the (10$\bar{1}$0) VMoN$_2$ surface [P6$_3$/mmc] (4.8 Å film) was studied in LDA, where its electron work function equals 5.10 eV.

Within revPBE+D3(BJ), the (0001) Cu$_3$Ga surface [P6$_3$/mmc] (6.4 Å film) is found to have an electron work function of 4.56 eV.

Within PBEsol, the (0 0 1) Hf$_2$TaC$_3$ surface [I4/mmm] (13.7 Å film) is found to have an electron work function of 3.44 eV.

Within LDA, Cl substituting for Se (6-fold site) in a sheet of Sb4Se3Te3 (1 in 6) (remark: doubtful) is found to have an electron work function of 4.50 eV.